Computed values

In₈Ag₃CuAu₂ (P1) | MACE-MPA-0 (machine-learned potential) | volume 22.8 Å³ per atom
ordered GaP₀.₂₅As₀.₇₅ (Pm), neutral P-site vacancy (site 1 of 2), supercell size: 32 atoms, reference: pure elements | HSE06 hybrid DFT (remark: doubtful: it includes the strain energy of another functional's geometry) | formation energy 3.50 eV
InAg₂Sr₂ (C2/c) | MS-B86bl | density of states within about 0.2 eV of the Fermi level 0.612 states/eV per atom
La2Rh3AlSi4 (P-4m2), neutral Rh vacancy (5-fold site), 30-atom cell | WC | density of states within about 0.4 eV of the Fermi level 0.513 states/eV per atom